GFN1-xTB (tight binding) run on InAl5P5Sb (space group Cm) (remark: without LO-TO splitting) finished: highest-frequency Γ mode without LO–TO splitting = 440 cm-1
Stillinger-Weber (force field) run on Cd₃Zn₂STe₄ (space group Cm, #8) finished: G_Hill = 22.51 GPa, polycrystalline Young's modulus (Hill) = 58.72 GPa, Poisson's ratio (Voigt–Reuss–Hill average) = 0.304, longitudinal acoustic velocity (polycrystalline average) = 3.764 km/s, speed of sound (shear waves, polycrystal) = 1.996 km/s, Debye temperature derived from elastic moduli = 214.4 K
HSEsol run on SiGe₃ (space group P3m1, #156), +1.5% biaxial strain parallel to (0001) finished: calculated band gap = 0.55 eV
TASK run on Mg₄CdHgS₆ (space group P2/m, #10) finished: conduction-band effective mass = 0.35 mₑ
GAM run on Sc₅Al₃ (space group I4/mcm, #140) finished: cell volume per atom = 20.5 A^3/atom
GAM run on Ni₃Pt₄Cu (space group P4/mmm, #123) finished: cell volume per atom = 13.7 A^3/atom
PBEsol run on TiW₂Mo₃Co₇ (space group R3m, #160) finished: density of states N(E) averaged over approximately EF ± 0.4 eV = 1.208 states/eV per atom, spin polarisation in the vicinity of the Fermi level = -4.21 %, max. atomic spin moment ms = 0.693 Bohr magnetons
PET-OMat-S (machine-learned potential) run on MnAg2 (space group C2/m), +1.5% biaxial strain in the (010) plane finished: cell volume per atom = 17.2 A^3/atom
MS1 run on Nb₂AlMo (space group Fm3̄m, #225) finished: calculated band gap = 0.00 eV
r2SCAN run on β-Cr₂N, +3% axial strain in the [11̄00] direction finished: lattice parameter a = 4.868 Å, unit cell dimension c = 4.314 Å, calculated density = 6.750 g cm⁻³, average nearest-neighbour interatomic distance = 1.918 Å, shortest Cr–neighbor distance in the first coordination shell = 1.907 Å, longest Cr bond length in the first coordination shell = 1.956 Å [lab value: unstrained Cr2N (hexagonal, P-31m): a = 4.759 Å, density = 6.51 g/cm³ (theoretical)]
PET-MAD-S 1.6+D3(BJ) (machine-learned potential) run on C4Br4S3 (space group P-1) finished: bulk modulus B0 = 10 GPa
r2SCAN run on CaMnIrGe₂ (space group I4̄m2, #119) finished: enthalpy of formation = -0.62 eV atom⁻¹
LDA run on Mg4Rh2PtAu (space group R-3m) finished: calculated band gap = 0.00 eV
HSE06 run on Pt₃Cu₄ (space group R3m, #160), -1% biaxial strain parallel to (0001) finished: calculated band gap = 0.00 eV
r2SCAN run on Hg₅STe₄ (space group Imm2, #44), +2% biaxial strain parallel to (010) finished: lattice parameter a = 4.663 Å, lattice parameter b = 22.47 Å, unit cell dimension c = 6.539 Å, calculated density = 7.492 g cm⁻³, average nearest-neighbour interatomic distance = 2.749 Å, shortest Hg–neighbor distance in the first coordination shell = 2.603 Å
PBEsol+DMFT run on NbSnTeS₂Se (space group Cm, #8) finished: largest long-lived d-shell local moment in the paramagnetic state = 0.170 Bohr magnetons, largest instantaneous d-electron local moment = 1.693 Bohr magnetons, effective mass enhancement = 1.091